DFT results

Compound, Space group, Functional, Hole density-of-states effective mass [m_0], Valence-band effective DOS at 300 K [cm^-3]
MgIr2O6, P42/mnm, HSE06 hybrid DFT, 3.7, 1.8e+20